At the rVV10 level, a two-dimensional crystal of ordered W0.5Mo0.5S1.5Se0.5 (#8) (layer count 2) shows a computed smallest direct gap of 1.101 eV.
At the CAM-B3LYP level, neutral V_Pb (site 2 of 2) in Pb3Sn2S5 (#71) (calculated in a cell of 30 atoms) shows a computed widest gap near the Fermi level of 3.523 eV and a computed gap between filled and empty levels of 3.523 eV.
At the TM level, the (010) surface of TaV2N (C2/m) (4.4 Å film) shows a work function of 4.29 eV.
At the r2SCAN+rVV10 level, Ge_Ga in ordered In0.75Ga0.25As0.75Sb0.25 (#160) (1/4 substitution) (remark: doubtful) shows a substitution energy of 1.18 eV.
According to PET-OMat-S (machine-learned potential), Ag4Cu (P4/nmm) has an energy of formation of 0.04 eV per atom.
According to DFT-PBEsol, neutral Cu_Zn in AuCu2Zn (#123) (32-atom supercell, referenced to the pure elements) has a defect formation energy of 0.32 eV.
According to DFT-HSE06, a (110) slab of Zr2NbBi (#123) (7.8 Å slab) has a computed band gap of 0.00 eV.
At the DFT-HSE06 level, Mg_In in Pd2ZnIn (#123) (1/8 substitution) shows a substitution energy of -0.63 eV.
At the DFT-r2SCAN level, Sn7GeSi6 (#160) shows a density of states within about 0.4 eV of the Fermi level of 0.131 states/eV per atom.
At the r2SCAN+D3(BJ) level, a two-dimensional crystal of ordered LaSe0.5S0.5Te2 (#38) (1 monolayer) (remark: doubtful: the differences between the cells may be largely numerical noise or rounding) shows a work function of 4.97 eV.
At the DFT-r2SCAN level, Br_O (next to 2 Al and 1 V) in AlVO4 (#30) (1/16 substitution) shows a net spin moment of the cell of 1 μB.
According to r2SCAN+D3(BJ), a sheet of Re2SSeTe2 (P-1) (3 layers) has an ionization potential of 5.05 eV.